DFT results

PBE predicts that CdSb [Pmmm] has a formation energy of 0.1 eV per atom. When CdSb (Pbca) is measured, the formation enthalpy is -15.1 kJ/mol, or -0.0781 eV/atom (298 K).